Simulation summary

When ordered Sr2As0.5P0.5 (Cmcm) is calculated with GGA-PBEsol (remark: without LO-TO splitting), the highest-frequency Γ mode without LO–TO splitting is 218 1/cm.

We ran r²SCAN on zirconium niobium antimonide (ZrNbSb) (I4/mmm) ((100) plane strained biaxially by +2%) (remark: without LO-TO splitting) and found that its highest-frequency Γ mode without LO–TO splitting is 239 1/cm.

We ran HSE06+D3 on tellurium disulfide (R-3m) ((0001) biaxial strain, ε∥ = -3%, ε⊥ = 0) (remark: without LO-TO splitting) and found that its highest-frequency Γ mode without LO–TO splitting is 333 1/cm.

We ran PET-OMAD-S+D3(BJ) (machine-learned potential) on copper indium aluminum telluride (Cu2InAlTe4) (I-42m) (remark: without LO-TO splitting) and found that its highest-frequency Γ mode without LO–TO splitting is 339 1/cm.

We ran HSE on β-MoB (Cmcm) (remark: without LO-TO splitting) and found that its highest-frequency Γ mode without LO–TO splitting is 695 1/cm.

When In2Ga2BSb5 (I-4m2) is calculated with r²SCAN (remark: without LO-TO splitting), the highest-frequency Γ mode without LO–TO splitting is 462 1/cm.

We ran r²SCAN on Cs3TaO2S2 (Imm2) (remark: without LO-TO splitting) and found that its highest-frequency Γ mode without LO–TO splitting is 840 1/cm.

We ran GGA-PBEsol on intermetallic BaPdCdGa (R3m) (remark: without LO-TO splitting) and found that its highest-frequency Γ mode without LO–TO splitting is 173 1/cm.

We ran LDA on CaSnO3 (R-3) (-3% uniaxial strain along [11-20]) (remark: without LO-TO splitting) and found that its highest-frequency Γ mode without LO–TO splitting is 622 1/cm.

When hafnium titanium nitride (HfTi2N2) (Immm) (pressurized to 7.5 GPa) is calculated with r²SCAN (remark: without LO-TO splitting), the highest-frequency Γ mode without LO–TO splitting is 638 1/cm.

We ran GGA-PBEsol on HfSH2 (R3m) (remark: without LO-TO splitting) and found that its highest-frequency Γ mode without LO–TO splitting is 1462 1/cm.

We ran HSE on cadmium tin selenide (CdSnSe2) (P4/mmm) (remark: without LO-TO splitting) and found that its highest-frequency Γ mode without LO–TO splitting is 118 1/cm.